Simulation summary

| Crystal | Space group | Case | Theory | Remark | Formation energy from the elements [eV/atom] | expt. |
|---|---|---|---|---|---|---|
| Sr2ScTaO6 | No. 15 | - | PBE | doubtful: it includes the strain energy of another functional's geometry | -3.2 | - |
| Ga6PAs5 | No. 8 | - | PBEsol | - | -0.3 | - |
| SrWO2Se | No. 123 | - | LDA | - | -1.9 | - |
| W4GeSi7 | Pm | - | PET-OMat-S (machine-learned potential) | - | -0.3 | - |
| TaIrCoAl | No. 99 | - | SevenNet-0 (machine-learned potential) | - | -0.6 | - |
| ZrSi2O6 | No. 21 | - | SevenNet-l3i5 (machine-learned potential) | - | -2.9 | - |
| WC-type molybdenum mononitride | - | - | rSCAN | doubtful: it includes the strain energy of another functional's geometry | -0.4 | MoN (phase not stated): formation enthalpy -17 kcal/mol |
| Mn2Al3Si2 | No. 62 | - | PBE | - | -0.2 | - |
| CuIn2AsS2 | No. 119 | - | PBEsol | - | -0.4 | - |
| In4Ga3AlN8 | No. 156 | - | MACE-MPA-0 (machine-learned potential) | - | -0.3 | - |
| BaTiTe3 | No. 194 | - | PBEsol | doubtful: it includes the strain energy of another functional's geometry | -1.1 | - |
| NbIrCo2 | No. 123 | - | MACE-MPA-0 (machine-learned potential) | - | -0.3 | - |
| FeCo2Ni | No. 25 | - | PBE | - | 0.0 | - |
| Cu3GeO4 | Cm | - | MACE-MPA-0 (machine-learned potential) | doubtful: it includes the strain energy of another functional's geometry | -0.7 | - |
| BiAs3Se3Te3 | - | sheet | MACE-MPA-0 (machine-learned potential) | - | -0.1 | - |
| Li2VF6 | No. 136 | - | PBEsol | - | -2.9 | - |
| PbVO4 | No. 141 | - | PBE | - | -1.7 | - |
| H2CdTiO4 | No. 6 | - | PBEsol | - | -1.9 | - |
| WSi3C4 | P3m1 | - | LDA | doubtful: it includes the strain energy of another functional's geometry | 0.0 | - |
| CoSnH3 | No. 63 | - | PBE | doubtful: it includes the strain energy of another functional's geometry | 0.3 | - |
| NiAgAl2 | No. 160 | - | PBE | - | -0.1 | - |
| carborundum (SiC) | No. 156 | - | LDA | doubtful: it includes the strain energy of another functional's geometry | 0.5 | SiC (phase not stated): formation enthalpy -65.3 kJ/mol (298 K) |
| KGe2Br5 | No. 140 | - | SCAN | doubtful: it includes the strain energy of another functional's geometry | -1.1 | - |
| TiTaNb2N4 | No. 166 | - | AM05 | doubtful: it includes the strain energy of another functional's geometry | -1.3 | - |